Computed values

formula, symmetry, functional, result
CoTa, P-6m2, DFT (PBE), electronic density of states near the Fermi level (within about 0.2 eV) 1.301 states/eV per atom; average Fermi velocity 2.815 10⁵ m/s; spin polarisation of the electronic states near the Fermi level -21.88 %; largest single-site spin moment (m_max) 0.806 μ_B
Ag6SnSb, Pmm2, rev-vdW-DF2, electronic density of states near the Fermi level (within about 0.2 eV) 0.247 states/eV per atom